[r2SCAN+rVV10] ScF3(100) at its sixfold site, top Sc atom (originally bonded to 6 F) carrying 3 Cl (the surface has 3 F fewer), 1.62 nm² cell (remark: a state may be metastable): Bader charge of the Sc atom = 2.17 e, total Bader charge of the ligands = -2.10 e, outward displacement of the Sc atom = -0.22 Å, length of the Sc atom's shortest bond to the surface = 1.99 Å, number of the Sc atom's remaining bonds to the surface = 3